| Compound | Symmetry | Method | Remark | Average distance from the Si site to its first coordination shell [angstrom] |
|---|---|---|---|---|
| Br3Sb3Si4 | P21/m | rev-vdW-DF2 | - | 2.774 |
| O8Si3Zr | Cm | GGA-PBE | doubtful: the result may have an error that comes from the set-up or the analysis | 1.808 |